trigonal NbSi7C8 (space group P3m1) by PET-OMat-S (machine-learned potential) → shear modulus (Hill average) 137.1 GPa, Young's modulus (Hill average) 335.5 GPa, elastic constant C11 425.7 GPa, elastic constant C12 102.2 GPa, elastic constant C13 70.84 GPa, elastic constant C33 481.0 GPa
orthorhombic Ca3AlNSb2 (space group Immm) by MS1 → energy of formation -0.85 eV per atom
ScAgNiGa (space group P-3m1) by HSE (remark: doubtful: it includes the strain energy of another functional's geometry) → energy of formation -0.43 eV per atom
Ga4P3N (space group Pm-3m) by HSE (remark: doubtful) → density of states within about 0.2 eV of the Fermi level 0.355 states/eV per atom
tetragonal Co3PtN (space group P-4m2) by PBEsol+SOC (remark: not the ground state) → net moment 0.00 μB per atom
TaMoS2Se2, 2D sheet, +1% uniaxial strain along the shortest lattice vector by MACE-MPA-0 (machine-learned potential) → energy relative to the unstrained cell 0.799 meV/atom, uniaxial stress, positive in tension 0.789 N/m
cubic Li3Dy (space group Fm-3m), constrained to the Mg3Dy lattice by DFT-LDA → largest spin moment on one atom 4.575 μB
Ta3Ru3Ga2 (space group R3m) by PET-MAD-S 1.6 (machine-learned potential) → elastic constant C44 69.31 GPa, Poisson's ratio (Hill average) 0.347, longitudinal speed of sound in a polycrystal 4.740 km/s, transverse speed of sound in a polycrystal 2.295 km/s, elastic Debye temperature 308.2 K